crystal  system  functional  remark  ⁷¹Ga quadrupole coupling constant (C_Q) [MHz]  electric-field-gradient (EFG) asymmetry η
low-density a-InGaZnO₄ model with ρ = 5.24 g·cm⁻³  Ga atom (with a share of the trapped electrons; neighbours O at 1.90, 1.92 and 1.95 Å; nearest metal Zn at 2.55 Å; 1.58 Å from the defect) at an O vacancy (charge 0; the missing O was bonded to 1 Ga and 2 Zn; nearest metals Ga at 1.6 Å, Zn at 1.7 Å, Zn at 2.1 Å, Zn at 2.9 Å and Ga at 3.0 Å)  LAK on r²SCAN geometries  such values missed their lab check; a learned potential made the glass; includes a lasting rearrangement of the glass; the sign means little, as η is near 1  -16.1  0.88